{"formula": "non-crystalline SiOCN with 11 atom % H (represented by Si40O40N18C10H14)", "case": "reaction Si-O + H2S → Si-SH + H-O of one molecule with one Si-O bond, at one 1.63 Å bond picked for a low transition state, with the attacked Si bonded to 4 O, and the leaving O to 2 Si at an angle of 156° to the bond", "xc": "r²SCAN+rVV10", "remark": "not checked against measurements; the glass is a bond-switching model", "relative energy ΔE of the reactant complex (free gas + empty glass = 0) [eV]": -0.56}